Simulation summary

formula	case	theory	remark	result
bare α-Al2O3(0001)	C atom (in CHO2; bonded to H and 2 O) of reacted HCOOH (split into CHO2 (on Al) and H (on O)), coverage 0.73 per nm²	HSE06 ΔSCF on r²SCAN+rVV10 geometries	not checked against measurements; other products may be lower; less sure, as electrons probably drifted into a level that the hole pulls down	core-level C 1s binding-energy shift (relative to C bonded to H and 2 O in gaseous HCOOH) -2.15 eV
CHC on O-precovered Ru(0001) (11.8 O/nm²)	lateral cell area: 1.02 nm²	r²SCAN+rVV10//rev-vdW-DF2	the same calculation in rev-vdW-DF2 missed its lab check on clean surfaces	formation energy (against CH4(g) and H2(g)) 3.77 eV; change in adsorption energy from the clean surface (positive if weaker) 1.78 eV